{"formula": "Cs2PbGe", "sg": "P-42c, #112", "xc": "r2SCAN meta-GGA", "density [g/cm³]": 4.91, "energy above competing phases [meV/atom]": 10, "cohesive energy [eV/atom]": 2.37}
{"formula": "LiWN2", "sg": "P63/mmc, #194", "xc": "r2SCAN, for the best-conducting or the mean polarisation", "energy of the lowest plasmon for the best-conducting or the mean polarisation [eV]": 1.35}
{"formula": "Ti3Co3BeB2 (11-21) surface", "sg": "P-62m, #189", "case": "spin-restricted", "xc": "DFT (PBEsol)", "surface energy [J/m2]": 3.0}
{"formula": "chalcopyrite CdSiAs2", "sg": "I-42d", "xc": "r2SCAN+rVV10 with the gap of HSE06, with independent particles", "film's extinction coefficient k at 365 nm": 1.80, "film's refractive index n at 365 nm": 3.83}
{"formula": "PdV2S6 (20-1) surface", "sg": "C2/m, #12", "xc": "r2SCAN+rVV10", "work function [eV]": 5.8}
{"formula": "hexagonal MnTe", "xc": "r2SCAN+U", "net moment [μB/atom]": 0.0}
{"formula": "BaPb2Co3Ge3O12", "sg": "P63, #173", "xc": "r2SCAN+U", "density [g/cm³]": 5.76}
{"formula": "Y4NiAu3", "sg": "Pmm2, #25", "xc": "r2SCAN meta-GGA", "net moment [μB/atom]": 0.0}